{"formula": "In2GaP2As", "sg": "I-4m2", "xc": "PET-OMAD-S (machine-learned potential)", "shear modulus (Hill average) [GPa]": 31.03, "Young's modulus (Hill average) [GPa]": 80.23, "elastic constant C11 [GPa]": 113.4, "elastic constant C12 [GPa]": 28.55, "elastic constant C13 [GPa]": 50.68, "elastic constant C33 [GPa]": 94.26}